Relaxed structures from a DFT study of these cases:
- triisobutylaluminium adsorbed on a full inhibitor layer of (dimethylamino)trimethylsilane (bound by SiMe3(NMe2) → SiC5H14N* + ½ H2; 1.9 per nm²) on bare Ru(0001)
- the reaction Al(iBu)3 → C12H26Al* + H* (by C-H scission; Al(iBu)3 = triisobutylaluminium) at a full inhibitor layer of (dimethylamino)trimethylsilane (bound by SiMe3(NMe2) → SiC5H14N* + ½ H2; 1.9 per nm²) on bare Ru(0001)
- the reaction [C5H14NSi]* + Al(iBu)3 → iBu* + [C5H14NSi]Al(iBu)2* (Al(iBu)3 = triisobutylaluminium) at a full inhibitor layer of (dimethylamino)trimethylsilane (bound by SiMe3(NMe2) → SiC5H14N* + ½ H2; 1.9 per nm²) on bare Ru(0001)
- the reaction Al(iBu)3 → Al(iBu)2* + iBu* (Al(iBu)3 = triisobutylaluminium) at a full inhibitor layer of (dimethylamino)trimethylsilane (bound by SiMe3(NMe2) → SiC5H14N* + ½ H2; 1.9 per nm²) on bare Ru(0001)
- triisobutylaluminium adsorbed on a full inhibitor layer of (dimethylamino)trimethylsilane (bound by SiMe3(NMe2) → SiC5H14N* + ½ H2; 1.9 per nm²), less one molecule per cell, on bare Ru(0001)
- the reaction Al(iBu)3 → Al(iBu)2* + iBu* (Al(iBu)3 = triisobutylaluminium) at a full inhibitor layer of (dimethylamino)trimethylsilane (bound by SiMe3(NMe2) → SiC5H14N* + ½ H2; 1.9 per nm²), less one molecule per cell, on bare Ru(0001)

They can include metastable forms and reference structures, such as a clean host or a free molecule. Learned potentials proposed many of the starting structures, and made any amorphous part.

A slab (AlC27H69N3Ru100Si3), relaxed in r2SCAN+rVV10 with the first 50 atoms held:
203
Lattice="13.485 0 0 -6.7425 11.6784 0 0 0 27.5" pbc="T T F"
Ru 0 1.557 6
Ru 2.697 1.557 6
Ru 5.394 1.557 6
Ru 8.091 1.557 6
Ru 10.788 1.557 6
Ru -1.349 3.893 6
Ru 1.348 3.893 6
Ru 4.045 3.893 6
Ru 6.742 3.893 6
Ru 9.439 3.893 6
Ru -2.697 6.229 6
Ru 0 6.229 6
Ru 2.697 6.229 6
Ru 5.394 6.229 6
Ru 8.091 6.229 6
Ru -4.046 8.564 6
Ru -1.349 8.564 6
Ru 1.348 8.564 6
Ru 4.045 8.564 6
Ru 6.742 8.564 6
Ru -5.394 10.9 6
Ru -2.697 10.9 6
Ru 0 10.9 6
Ru 2.697 10.9 6
Ru 5.394 10.9 6
Ru 1.348 0.779 8.126
Ru 4.045 0.779 8.126
Ru 6.742 0.779 8.126
Ru 9.439 0.779 8.126
Ru 12.136 0.779 8.126
Ru 0 3.114 8.126
Ru 2.697 3.114 8.126
Ru 5.394 3.114 8.126
Ru 8.091 3.114 8.126
Ru 10.788 3.114 8.126
Ru -1.349 5.45 8.126
Ru 1.348 5.45 8.126
Ru 4.045 5.45 8.126
Ru 6.742 5.45 8.126
Ru 9.439 5.45 8.126
Ru -2.697 7.786 8.126
Ru 0 7.786 8.126
Ru 2.697 7.786 8.126
Ru 5.394 7.786 8.126
Ru 8.091 7.786 8.126
Ru -4.046 10.121 8.126
Ru -1.349 10.121 8.126
Ru 1.348 10.121 8.126
Ru 4.045 10.121 8.126
Ru 6.742 10.121 8.126
Ru 0.014 1.564 10.244
Ru 2.692 1.555 10.246
Ru 8.093 1.559 10.245
Ru -1.343 3.911 10.246
Ru 1.347 3.894 10.236
Ru 4.044 3.896 10.241
Ru 9.438 3.901 10.241
Ru -0.001 6.229 10.245
Ru 4.036 8.559 10.228
Ru -5.396 10.911 10.226
Ru 5.39 10.896 10.248
Ru 5.396 1.552 10.252
Ru 10.787 1.56 10.255
Ru 6.746 3.897 10.253
Ru -2.693 6.226 10.25
Ru 2.701 6.235 10.251
Ru 5.4 6.228 10.261
Ru 8.076 6.217 10.287
Ru -4.043 8.551 10.267
Ru -1.344 8.562 10.26
Ru 1.347 8.576 10.266
Ru 6.728 8.559 10.252
Ru -2.687 10.892 10.254
Ru 0.008 10.889 10.258
Ru 2.695 10.896 10.253
Ru 4.059 0.799 12.275
Ru 6.733 0.806 12.272
Ru 9.481 0.804 12.284
Ru 12.116 0.798 12.28
Ru 0.028 3.096 12.285
Ru 2.691 3.118 12.291
Ru 5.384 3.073 12.284
Ru 8.116 3.089 12.288
Ru 10.79 3.1 12.281
Ru 1.377 5.429 12.283
Ru 9.447 5.441 12.301
Ru 3.989 5.461 12.283
Ru -2.699 7.769 12.294
Ru 0.019 7.767 12.311
Ru 2.728 7.771 12.278
Ru 8.063 7.777 12.329
Ru -4.05 10.123 12.294
Ru 4.065 10.126 12.283
Ru 6.734 10.16 12.291
Ru 1.361 0.791 12.406
Ru -1.348 5.418 12.362
Ru 6.712 5.373 12.396
Ru 5.422 7.783 12.383
Ru -1.349 10.125 12.374
Ru 1.387 10.164 12.398
C -5.289 11.046 14.026
H -4.456 10.251 14.17
H 7.647 7.798 14.301
C 6.507 7.902 14.26
H 7.255 10.504 14.309
H -0.101 7.227 14.395
H 5.628 3.043 14.525
H -1.493 3.858 14.536
C -1.458 4.958 14.466
C -1.405 10.191 14.534
H 9 0.772 14.626
H 9.948 5.234 14.569
H -2.437 7.527 14.581
H 12.412 1.356 14.667
H 4.371 4.309 14.665
H 6.314 8.89 14.705
N 1.532 10.455 14.692
H 7.237 0.635 14.772
H 7.987 3.633 14.787
N 6.375 5.003 14.78
H 3.629 10.572 14.766
H 2.99 8.931 14.875
H -2.268 9.604 14.872
H -1.572 11.224 14.86
C 5.348 3.991 15.032
H -0.525 5.253 14.961
H 3.472 6.473 15.036
H 1.518 7.512 15.044
C 8.187 0.191 15.093
H 4.117 1.191 15.119
H 3.039 2.564 15.204
H 0.537 3.158 15.223
C -2.677 5.47 15.225
C 0.465 7.737 15.201
C 2.822 9.957 15.195
H 8.373 5.266 15.342
C 7.617 4.492 15.367
Si 0.107 9.559 15.355
Si 1.808 0.452 15.452
Si 5.939 6.618 15.454
C -2.711 6.964 15.487
H 5.678 11.521 15.602
C 12.528 0.925 15.672
C 3.251 1.593 15.651
H -3.711 7.296 15.785
C 4.127 6.639 15.897
H 5.274 3.752 16.106
H 0.153 7.216 16.112
H 8.284 0.297 16.185
N 0.375 1.291 16.227
C 0.484 2.775 16.247
H 11.744 1.326 16.319
H -2.011 7.251 16.276
H 3.885 7.613 16.331
H 2.877 10.024 16.293
H 10.468 3.64 16.354
H 7.464 4.174 16.408
H -3.567 10.537 16.43
C 10.616 4.708 16.54
H 3.513 1.715 16.71
H -0.401 3.186 16.736
H 3.91 5.882 16.657
H -5.146 9.83 16.703
H 1.372 3.086 16.791
C -4.564 10.743 16.848
H 7.895 6.909 17.038
H 9.761 5.077 17.115
C 6.809 6.821 17.118
H -1.979 4.829 17.167
C 0.048 9.915 17.213
H -0.185 10.958 17.437
H 5.981 9.993 17.486
H 6.437 7.733 17.595
H -0.751 9.304 17.645
H 0.971 9.65 17.737
H 6.59 5.993 17.8
H 4.142 11.531 17.788
Al 0.691 0.362 17.922
H -4.296 10.82 17.918
C 6.053 10.702 18.323
H 3.769 9.183 18.538
H 2.025 2.39 18.742
C 4.636 11.171 18.699
H 3.592 0.484 19.212
C 1.671 1.469 19.221
C 3.8 10.015 19.245
H 6.445 10.104 19.161
H 11.889 1.538 19.271
H 2.772 10.325 19.452
C 11.41 0.648 19.696
C 2.855 0.817 19.957
H 10.403 0.938 20.006
H 0.95 1.809 19.98
H -4.767 10.493 20.125
H 4.234 9.64 20.177
H 3.908 2.685 20.308
H 11.97 0.369 20.594
C -4.334 11.274 20.758
C 3.56 1.817 20.871
H -3.499 10.828 21.303
H 4.422 1.367 21.37
H -5.098 11.56 21.487
H 2.872 2.175 21.642

A slab (AlC27H69N3Ru100Si3), relaxed in r2SCAN+rVV10 with the first 50 atoms held:
203
Lattice="13.485 0 0 -6.7425 11.6784 0 0 0 27.5" pbc="T T F"
Ru 0 1.557 6
Ru 2.697 1.557 6
Ru 5.394 1.557 6
Ru 8.091 1.557 6
Ru 10.788 1.557 6
Ru -1.349 3.893 6
Ru 1.348 3.893 6
Ru 4.045 3.893 6
Ru 6.742 3.893 6
Ru 9.439 3.893 6
Ru -2.697 6.229 6
Ru 0 6.229 6
Ru 2.697 6.229 6
Ru 5.394 6.229 6
Ru 8.091 6.229 6
Ru -4.046 8.564 6
Ru -1.349 8.564 6
Ru 1.348 8.564 6
Ru 4.045 8.564 6
Ru 6.742 8.564 6
Ru -5.394 10.9 6
Ru -2.697 10.9 6
Ru 0 10.9 6
Ru 2.697 10.9 6
Ru 5.394 10.9 6
Ru 1.348 0.779 8.126
Ru 4.045 0.779 8.126
Ru 6.742 0.779 8.126
Ru 9.439 0.779 8.126
Ru 12.136 0.779 8.126
Ru 0 3.114 8.126
Ru 2.697 3.114 8.126
Ru 5.394 3.114 8.126
Ru 8.091 3.114 8.126
Ru 10.788 3.114 8.126
Ru -1.349 5.45 8.126
Ru 1.348 5.45 8.126
Ru 4.045 5.45 8.126
Ru 6.742 5.45 8.126
Ru 9.439 5.45 8.126
Ru -2.697 7.786 8.126
Ru 0 7.786 8.126
Ru 2.697 7.786 8.126
Ru 5.394 7.786 8.126
Ru 8.091 7.786 8.126
Ru -4.046 10.121 8.126
Ru -1.349 10.121 8.126
Ru 1.348 10.121 8.126
Ru 4.045 10.121 8.126
Ru 6.742 10.121 8.126
Ru -0.002 1.564 10.224
Ru -1.344 3.894 10.24
Ru 4.05 3.892 10.241
Ru 9.441 3.895 10.239
Ru -0.009 6.217 10.23
Ru -4.034 8.56 10.246
Ru 4.042 8.556 10.237
Ru 6.734 8.556 10.221
Ru -2.688 10.897 10.242
Ru 2.685 1.561 10.254
Ru 5.4 1.557 10.264
Ru 8.097 1.555 10.259
Ru 10.792 1.555 10.253
Ru 1.347 3.887 10.255
Ru 6.746 3.893 10.255
Ru -2.696 6.22 10.251
Ru 2.701 6.227 10.262
Ru 5.397 6.222 10.261
Ru 8.086 6.216 10.263
Ru -1.341 8.576 10.258
Ru 1.346 8.575 10.27
Ru -5.41 10.904 10.257
Ru 0.006 10.9 10.26
Ru 2.693 10.894 10.254
Ru 5.398 10.898 10.251
Ru 4.027 0.789 12.299
Ru 6.753 0.81 12.298
Ru 9.482 0.799 12.29
Ru 12.145 0.788 12.287
Ru 0.004 3.067 12.294
Ru 2.714 3.145 12.297
Ru 5.394 3.1 12.291
Ru 8.124 3.088 12.29
Ru 10.796 3.116 12.296
Ru 1.352 5.433 12.331
Ru 4.021 5.447 12.292
Ru 9.491 5.433 12.291
Ru -2.711 7.776 12.28
Ru -0.01 7.752 12.29
Ru 2.753 7.781 12.287
Ru 8.111 7.774 12.301
Ru -4.052 10.124 12.279
Ru 4.058 10.128 12.273
Ru 6.7 10.098 12.304
Ru 1.37 0.791 12.394
Ru -1.328 5.448 12.365
Ru 6.737 5.404 12.382
Ru 5.417 7.778 12.369
Ru -1.334 10.1 12.364
Ru 1.387 10.145 12.404
C 2.561 0.071 14.045
C 6.732 8.214 14.043
C -0.209 6.064 14.093
H 7.899 8.045 14.118
H 3.669 0.38 14.174
H 0.878 5.683 14.193
H -0.072 7.184 14.233
H -4.192 10.641 14.282
H 6.642 9.245 14.441
C -1.383 9.8 14.499
H 6.893 1.347 14.605
H 5.893 3.382 14.694
N 6.717 5.318 14.734
H -1.34 8.73 14.72
H 2.949 8.655 14.687
N 1.572 10.243 14.74
H 6.088 11.404 14.695
H 9.104 0.545 14.752
H 8.205 3.819 14.757
H 3.563 10.925 14.77
H -0.854 2.166 14.879
H 4.7 4.679 14.873
H 8.827 5.469 14.868
H -2.343 10.132 14.91
H 2.089 3.4 15
H -2.745 6.531 14.954
H 1.293 8.168 15.086
C 5.695 4.352 15.173
C 8.022 4.808 15.197
C 2.043 8.94 15.239
C 2.584 11.229 15.158
H 3.661 2.69 15.304
H -1.16 4.553 15.256
C -0.847 5.587 15.426
H 3.849 6.725 15.382
Si 6.341 6.977 15.366
Si -0.054 10.644 15.426
C 6.562 0.828 15.52
Si 1.984 0.983 15.526
H 5.525 1.135 15.677
C 2.627 2.712 15.661
C -2.084 6.389 15.815
C 6.279 11.379 15.778
C -0.579 2.113 15.942
H 6.866 10.49 16.023
C 4.625 7.014 16.095
N 0.272 0.922 16.189
H -0.04 3.013 16.222
H -1.808 7.376 16.197
H 7.162 1.221 16.348
H 5.724 4.203 16.266
H 8.051 4.716 16.292
H 1.064 5.05 16.348
H 2.288 8.992 16.31
H 2.643 11.297 16.259
H 5.327 11.334 16.309
H 4.415 8.035 16.429
H 11.991 2.035 16.538
H 8.552 7.351 16.501
C 0.166 5.632 16.573
H -2.64 5.872 16.603
H 3.875 0.199 16.721
H 2.616 3.101 16.681
H 0.484 6.663 16.757
C 7.504 7.325 16.81
H -4.046 10.602 16.938
C 2.835 0.005 17.01
H 4.568 6.363 16.973
H 7.252 8.311 17.214
C -0.034 10.081 17.234
H -0.05 8.994 17.34
H -0.272 5.253 17.503
H 7.407 6.61 17.632
H -0.933 10.465 17.727
H 0.826 10.464 17.794
H 5.425 9.851 17.896
Al 0.852 0.694 18.04
H 2.891 0.259 18.088
H 0.92 3.234 18.279
H 11.471 0.497 18.452
H 7.746 9.907 18.725
H 3.317 2.483 18.759
C 1.164 2.402 18.95
C 5.613 10.228 18.908
C 7.065 10.729 18.981
H 3.591 11.015 19.134
H 2.555 4.785 19.235
C 4.627 11.36 19.179
C 2.565 2.635 19.546
H 6.065 8.245 19.666
H 0.433 2.479 19.769
H 4.354 8.682 19.783
C 5.374 9.066 19.869
C 2.722 4.07 20.045
H -6.2 10.951 20.039
H 11.538 0.108 20.173
H 2.802 0.603 20.334
H 3.719 4.247 20.456
C 2.859 1.644 20.67
H 1.991 4.281 20.83
H 5.529 9.386 20.903
H 3.855 1.799 21.089
H 2.131 1.761 21.478

A slab (C15H42N3Ru100Si3), relaxed in r2SCAN+rVV10 with the first 50 atoms held:
163
Lattice="13.485 0 0 -6.7425 11.6784 0 0 0 25" pbc="T T F"
Ru 0 1.557 6
Ru 2.697 1.557 6
Ru 5.394 1.557 6
Ru 8.091 1.557 6
Ru 10.788 1.557 6
Ru -1.349 3.893 6
Ru 1.348 3.893 6
Ru 4.045 3.893 6
Ru 6.742 3.893 6
Ru 9.439 3.893 6
Ru -2.697 6.229 6
Ru 0 6.229 6
Ru 2.697 6.229 6
Ru 5.394 6.229 6
Ru 8.091 6.229 6
Ru -4.046 8.564 6
Ru -1.349 8.564 6
Ru 1.348 8.564 6
Ru 4.045 8.564 6
Ru 6.742 8.564 6
Ru -5.394 10.9 6
Ru -2.697 10.9 6
Ru 0 10.9 6
Ru 2.697 10.9 6
Ru 5.394 10.9 6
Ru 1.348 0.779 8.126
Ru 4.045 0.779 8.126
Ru 6.742 0.779 8.126
Ru 9.439 0.779 8.126
Ru 12.136 0.779 8.126
Ru 0 3.114 8.126
Ru 2.697 3.114 8.126
Ru 5.394 3.114 8.126
Ru 8.091 3.114 8.126
Ru 10.788 3.114 8.126
Ru -1.349 5.45 8.126
Ru 1.348 5.45 8.126
Ru 4.045 5.45 8.126
Ru 6.742 5.45 8.126
Ru 9.439 5.45 8.126
Ru -2.697 7.786 8.126
Ru 0 7.786 8.126
Ru 2.697 7.786 8.126
Ru 5.394 7.786 8.126
Ru 8.091 7.786 8.126
Ru -4.046 10.121 8.126
Ru -1.349 10.121 8.126
Ru 1.348 10.121 8.126
Ru 4.045 10.121 8.126
Ru 6.742 10.121 8.126
Ru -0.01 1.565 10.224
Ru 2.684 1.562 10.248
Ru -1.345 3.897 10.247
Ru 0.001 6.223 10.246
Ru -4.035 8.56 10.248
Ru 4.046 8.56 10.243
Ru 6.734 8.557 10.227
Ru -2.685 10.898 10.243
Ru 5.402 1.56 10.26
Ru 8.095 1.552 10.26
Ru 10.787 1.553 10.251
Ru 1.345 3.888 10.258
Ru 4.049 3.89 10.252
Ru 6.742 3.898 10.255
Ru 9.442 3.892 10.25
Ru -2.694 6.226 10.265
Ru 2.699 6.226 10.253
Ru 5.399 6.224 10.257
Ru 8.086 6.219 10.262
Ru -1.343 8.576 10.253
Ru 1.348 8.571 10.25
Ru -5.414 10.908 10.261
Ru 0.006 10.901 10.257
Ru 2.692 10.894 10.252
Ru 5.395 10.901 10.266
Ru 4.02 0.792 12.307
Ru 6.751 0.803 12.304
Ru 9.467 0.797 12.293
Ru 12.129 0.766 12.294
Ru 0.002 3.123 12.317
Ru 5.388 3.106 12.294
Ru 8.115 3.082 12.288
Ru 10.767 3.111 12.291
Ru 2.709 3.157 12.301
Ru 1.365 5.44 12.297
Ru 4.018 5.444 12.296
Ru 9.48 5.439 12.295
Ru -1.345 5.45 12.302
Ru -0.007 7.74 12.278
Ru -2.671 7.756 12.297
Ru 2.719 7.763 12.285
Ru 8.107 7.788 12.299
Ru -4.054 10.148 12.284
Ru -1.344 10.078 12.345
Ru 4.045 10.13 12.28
Ru 6.701 10.096 12.324
Ru 1.388 0.775 12.355
Ru 6.742 5.412 12.393
Ru 5.426 7.785 12.363
Ru 1.373 10.111 12.392
C 2.564 0.137 14.017
C 6.727 8.286 14.042
H 7.887 8.11 14.131
H 3.653 0.48 14.19
H -4.149 10.698 14.233
H -0.562 2.762 14.267
C -1.463 9.596 14.439
H 7.038 1.124 14.545
H 2.604 8.17 14.517
H 6.634 9.314 14.469
H 12.203 0.409 14.631
H 8.495 4.087 14.732
N 6.827 5.386 14.715
H -1.4 8.515 14.652
N 1.467 9.944 14.679
H 6.273 3.356 14.827
H 8.914 5.81 14.786
H 0.861 7.904 14.777
H 3.533 10.359 14.819
H 9.235 0.107 14.937
H 4.917 4.487 14.946
H -2.427 9.912 14.853
C 1.709 8.54 15.046
C 8.204 5.058 15.149
H 3.054 3.002 15.216
C 5.951 4.318 15.243
H 3.836 6.526 15.174
C 2.585 10.736 15.228
C -0.139 2.768 15.32
H 0.702 3.456 15.35
Si 6.291 7.011 15.333
C 6.578 0.631 15.421
Si -0.132 10.447 15.374
H 5.55 0.992 15.481
Si 1.849 0.869 15.63
C 12.571 0.548 15.677
N 0.211 1.444 15.737
H -0.967 3.172 15.917
C 4.53 6.918 15.919
C 2.926 2.33 16.073
H 1.906 8.437 16.122
H 6.088 11.236 16.059
H 8.275 5.002 16.243
H 4.212 7.93 16.181
H 11.728 0.943 16.257
H 7.123 1.002 16.297
H 6.013 4.257 16.34
H 2.623 10.658 16.325
H 3.921 1.997 16.378
H -5.257 10.251 16.529
H 8.352 7.552 16.68
H 4.466 6.307 16.823
H 2.495 2.902 16.899
C 7.29 7.398 16.88
C -4.746 11.154 16.872
H -3.692 10.886 16.995
C -0.157 9.898 17.178
H 6.9 8.322 17.317
H -0.246 8.815 17.284
H 7.197 6.62 17.643
H 0.715 10.229 17.749
H -1.037 10.341 17.655
H -5.149 11.424 17.851

A slab (AlC22H55N2Ru100Si2), relaxed in r2SCAN+rVV10 with the first 50 atoms held:
182
Lattice="13.485 0 0 -6.7425 11.6784 0 0 0 25" pbc="T T F"
Ru 0 1.557 6
Ru 2.697 1.557 6
Ru 5.394 1.557 6
Ru 8.091 1.557 6
Ru 10.788 1.557 6
Ru -1.349 3.893 6
Ru 1.348 3.893 6
Ru 4.045 3.893 6
Ru 6.742 3.893 6
Ru 9.439 3.893 6
Ru -2.697 6.229 6
Ru 0 6.229 6
Ru 2.697 6.229 6
Ru 5.394 6.229 6
Ru 8.091 6.229 6
Ru -4.046 8.564 6
Ru -1.349 8.564 6
Ru 1.348 8.564 6
Ru 4.045 8.564 6
Ru 6.742 8.564 6
Ru -5.394 10.9 6
Ru -2.697 10.9 6
Ru 0 10.9 6
Ru 2.697 10.9 6
Ru 5.394 10.9 6
Ru 1.348 0.779 8.126
Ru 4.045 0.779 8.126
Ru 6.742 0.779 8.126
Ru 9.439 0.779 8.126
Ru 12.136 0.779 8.126
Ru 0 3.114 8.126
Ru 2.697 3.114 8.126
Ru 5.394 3.114 8.126
Ru 8.091 3.114 8.126
Ru 10.788 3.114 8.126
Ru -1.349 5.45 8.126
Ru 1.348 5.45 8.126
Ru 4.045 5.45 8.126
Ru 6.742 5.45 8.126
Ru 9.439 5.45 8.126
Ru -2.697 7.786 8.126
Ru 0 7.786 8.126
Ru 2.697 7.786 8.126
Ru 5.394 7.786 8.126
Ru 8.091 7.786 8.126
Ru -4.046 10.121 8.126
Ru -1.349 10.121 8.126
Ru 1.348 10.121 8.126
Ru 4.045 10.121 8.126
Ru 6.742 10.121 8.126
Ru 0.001 1.568 10.245
Ru 2.696 1.562 10.241
Ru 6.742 3.909 10.244
Ru -4.041 8.566 10.234
Ru -1.345 8.56 10.237
Ru 4.037 8.566 10.236
Ru -2.685 10.891 10.243
Ru 0.006 10.892 10.249
Ru 5.395 1.565 10.256
Ru 8.088 1.56 10.251
Ru 10.78 1.554 10.252
Ru -1.338 3.892 10.259
Ru 1.341 3.888 10.262
Ru 4.051 3.904 10.251
Ru 9.436 3.896 10.255
Ru -2.697 6.223 10.257
Ru 0 6.219 10.251
Ru 2.693 6.226 10.26
Ru 5.403 6.228 10.26
Ru 8.087 6.229 10.253
Ru 1.346 8.57 10.262
Ru 6.733 8.559 10.275
Ru -5.396 10.912 10.252
Ru 2.689 10.888 10.257
Ru 5.386 10.893 10.253
Ru 1.329 0.741 12.314
Ru 4.053 0.784 12.281
Ru 6.726 0.809 12.27
Ru 9.463 0.783 12.289
Ru 12.096 0.759 12.267
Ru 2.726 3.123 12.305
Ru 5.382 3.094 12.284
Ru 8.094 3.099 12.307
Ru 10.767 3.123 12.289
Ru -1.373 5.46 12.293
Ru 1.37 5.462 12.297
Ru 4.009 5.466 12.293
Ru 9.47 5.458 12.298
Ru -2.697 7.751 12.283
Ru -0.006 7.754 12.305
Ru 2.703 7.757 12.288
Ru 5.372 7.8 12.335
Ru 8.109 7.799 12.299
Ru -4.06 10.112 12.279
Ru -1.386 10.14 12.33
Ru 4.066 10.121 12.293
Ru 6.747 10.11 12.32
Ru -0.008 3.094 12.398
Ru 1.34 10.137 12.388
Ru 6.771 5.431 12.467
C 1.111 0.121 14.342
H 7.845 2.994 14.378
C -1.742 10.486 14.409
H 5.587 4.346 14.489
Al 6.862 7.121 14.511
H 0.224 7.392 14.517
H 9.177 0.406 14.595
H 11.271 3.149 14.63
H 2.993 3.257 14.582
C 6.596 4.786 14.589
H 6.961 11.197 14.6
H 7.414 0.655 14.736
N -0.105 2.927 14.685
N 1.283 10.302 14.657
H -4.759 11.238 14.718
H -1.851 11.548 14.683
H 11.834 1.467 14.786
H -2.643 9.963 14.769
H 1.084 4.671 14.945
H 4.367 7.794 14.948
H 2.304 8.466 14.916
H 3.345 9.899 14.875
H -0.668 4.941 14.96
H -4.5 8.532 14.976
C 8.249 0.022 15.057
C 12.029 2.5 15.098
H 9.41 4.769 15.088
C 7.518 3.71 15.181
H 9.337 6.856 15.212
C 2.385 9.508 15.232
Si 1.106 1.708 15.307
C 0.128 4.261 15.282
H -1.336 7.496 15.341
Si -0.323 9.743 15.325
H 3.56 1.793 15.382
C 2.768 2.547 15.397
C 8.591 7.621 15.45
C -0.311 7.877 15.356
H 6.401 5.446 15.47
C 5.262 7.733 15.574
H 5.907 2.34 15.678
H 3.945 5.35 15.72
C 8.781 4.254 15.822
H 5.509 8.775 15.819
H 8.363 0.108 16.146
H 11.908 2.575 16.187
C 6.718 2.875 16.182
H 2.857 3.118 16.326
H 9.369 3.443 16.259
H 0.18 7.512 16.265
H 2.379 9.557 16.33
H 0.12 4.21 16.381
H 2.837 6.552 16.37
H 8.533 4.96 16.62
C 3.75 5.985 16.588
H 7.348 2.151 16.704
H 7.232 9.607 16.779
H 6.267 3.531 16.934
C 4.909 6.941 16.855
H -4.538 9.982 16.921
C 8.536 7.867 16.974
C 0.619 1.335 17.087
C -0.375 10.315 17.119
H -0.272 0.707 17.158
H 5.767 6.329 17.178
H -2.826 8.185 17.186
H -0.508 11.396 17.204
C -5.329 9.313 17.279
H 3.551 5.341 17.449
H 7.783 7.215 17.438
H 1.44 0.777 17.547
H -3.31 6.511 17.454
C -3.602 7.55 17.623
H -1.241 9.848 17.598
H 0.458 2.232 17.692
H 0.505 10.03 17.702
H 3.713 8.486 17.792
C 4.581 7.864 18.028
H 5.419 8.528 18.25
H -5.45 9.482 18.352
H -3.619 7.731 18.703
H 4.351 7.293 18.932

A slab (C10H28N2Ru100Si2), relaxed in r2SCAN+rVV10 with the first 50 atoms held:
142
Lattice="13.485 0 0 -6.7425 11.6784 0 0 0 25" pbc="T T F"
Ru 0 1.557 6
Ru 2.697 1.557 6
Ru 5.394 1.557 6
Ru 8.091 1.557 6
Ru 10.788 1.557 6
Ru -1.349 3.893 6
Ru 1.348 3.893 6
Ru 4.045 3.893 6
Ru 6.742 3.893 6
Ru 9.439 3.893 6
Ru -2.697 6.229 6
Ru 0 6.229 6
Ru 2.697 6.229 6
Ru 5.394 6.229 6
Ru 8.091 6.229 6
Ru -4.046 8.564 6
Ru -1.349 8.564 6
Ru 1.348 8.564 6
Ru 4.045 8.564 6
Ru 6.742 8.564 6
Ru -5.394 10.9 6
Ru -2.697 10.9 6
Ru 0 10.9 6
Ru 2.697 10.9 6
Ru 5.394 10.9 6
Ru 1.348 0.779 8.126
Ru 4.045 0.779 8.126
Ru 6.742 0.779 8.126
Ru 9.439 0.779 8.126
Ru 12.136 0.779 8.126
Ru 0 3.114 8.126
Ru 2.697 3.114 8.126
Ru 5.394 3.114 8.126
Ru 8.091 3.114 8.126
Ru 10.788 3.114 8.126
Ru -1.349 5.45 8.126
Ru 1.348 5.45 8.126
Ru 4.045 5.45 8.126
Ru 6.742 5.45 8.126
Ru 9.439 5.45 8.126
Ru -2.697 7.786 8.126
Ru 0 7.786 8.126
Ru 2.697 7.786 8.126
Ru 5.394 7.786 8.126
Ru 8.091 7.786 8.126
Ru -4.046 10.121 8.126
Ru -1.349 10.121 8.126
Ru 1.348 10.121 8.126
Ru 4.045 10.121 8.126
Ru 6.742 10.121 8.126
Ru 0.002 1.574 10.247
Ru 2.699 1.559 10.228
Ru 4.049 3.896 10.249
Ru 6.746 3.893 10.247
Ru -2.694 6.216 10.247
Ru 5.392 6.223 10.25
Ru -4.053 8.576 10.24
Ru 4.047 8.563 10.242
Ru -5.398 10.912 10.213
Ru -2.696 10.899 10.233
Ru 0.001 10.892 10.24
Ru 2.699 10.89 10.246
Ru 5.385 10.887 10.249
Ru 5.4 1.545 10.26
Ru 8.084 1.555 10.257
Ru 10.779 1.565 10.253
Ru -1.333 3.888 10.27
Ru 1.35 3.885 10.261
Ru 9.438 3.893 10.258
Ru -0.001 6.225 10.256
Ru 2.701 6.223 10.257
Ru 8.093 6.226 10.251
Ru -1.337 8.572 10.25
Ru 1.336 8.573 10.261
Ru 6.747 8.56 10.255
Ru 1.315 0.742 12.316
Ru 12.139 0.749 12.292
Ru 4.048 0.813 12.299
Ru 6.703 0.804 12.3
Ru 9.451 0.804 12.29
Ru 2.741 3.095 12.286
Ru 5.399 3.101 12.302
Ru 8.085 3.117 12.303
Ru 10.759 3.134 12.298
Ru 4.047 5.449 12.305
Ru 6.75 5.446 12.305
Ru 9.437 5.433 12.299
Ru -1.356 5.457 12.292
Ru 1.362 5.461 12.296
Ru 0.034 7.739 12.321
Ru -2.716 7.772 12.322
Ru 2.714 7.754 12.288
Ru 5.399 7.77 12.301
Ru 8.051 7.758 12.299
Ru -3.986 10.091 12.331
Ru 4.067 10.081 12.282
Ru 6.77 10.112 12.312
Ru 0.03 3.135 12.408
Ru 1.402 10.149 12.388
Ru -1.349 10.088 12.532
C -2.817 9.378 13.838
C 0.071 0.183 14.007
H -2.748 8.219 14.105
H 12.427 0.432 14.152
H 6.88 10.828 14.432
H 9.59 0.322 14.581
Si -0.25 9.901 14.642
N 1.548 10.325 14.576
H 7.852 0.721 14.707
N 0.087 3.052 14.727
H 0.152 7.389 14.836
H -3.052 9.745 14.841
H 3.14 1.968 14.865
H 11.508 2.546 14.883
H 1.979 4.006 14.933
H -1.628 4.28 14.856
H 0.582 5.093 14.929
H 2.349 8.382 14.852
H 3.536 9.694 14.892
C 8.618 0.006 15.015
C -1.281 3.313 15.236
C 2.516 9.408 15.187
Si 0.707 1.419 15.26
C 0.952 4.122 15.277
C -0.248 8.196 15.466
H 2.883 0.397 15.598
C 2.537 1.436 15.606
H 5.691 0.404 15.655
H -1.27 7.911 15.725
C -0.904 11.056 15.995
H 8.721 0.053 16.108
H -1.298 3.339 16.332
H 2.448 9.446 16.284
H 0.93 4.118 16.377
H 0.342 8.213 16.388
H -1.866 10.687 16.356
H 2.743 1.852 16.597
H 12.297 0.877 16.823
C -0.108 1.014 16.905
H -0.223 11.066 16.853
H 0.315 0.075 17.273
H 0.083 1.775 17.666
